Computed values

Calculations on CuW₂ (P6₃/mmc, No. 194) (keeping the V₂Cu lattice) with r2SCAN yield a DOS near E_F (about ±0.2 eV) of 0.470 states/eV per atom.
Calculations on Ni₃Te₄ (C2/m, No. 12) with r2SCAN-L yield a DOS near E_F (about ±0.2 eV) of 0.597 states/eV per atom.
With PET-OMAD-S (machine-learned potential), we obtain for LaMgGa4 (P6/mmm) an incompressibility of 62 GPa.
Calculations on In4SiS3 (P2/c) with LDA yield a DOS near E_F (about ±0.4 eV) of 0.246 states/eV per atom.
Calculations on C₃H₃P₇S₃ (P1̄, No. 2) with optB88-vdW (remark: doubtful: it includes the strain energy of another functional's geometry) yield an E_f of 0.15 eV per atom.
Calculations on AsS (Fm3̄m, No. 225) (at 4.5 GPa) with rev-vdW-DF2 yield a DOS near E_F (about ±0.2 eV) of 0.599 states/eV per atom, a mean carrier speed at the Fermi energy of 12.04 10⁵ m/s and a relative enthalpy ΔH vs. the C2/c polymorph of 170.0 meV atom⁻¹.
With LDA, we obtain for LaHfSbO6 (P312) (+1% biaxial strain in the (11-20) plane) a volume per atom of 14.1 Å³/atom.
With r2SCAN, we obtain for PbAlAgO₄ (I4̄, No. 82) a DOS near E_F (about ±0.4 eV) of 0.258 states/eV per atom.